formula & space group & theory & formation energy [eV/atom] \\
\hline
Mg₂ScNbO₆ & Fm3̄m, cubic & SCAN+rVV10 & -2.71 \\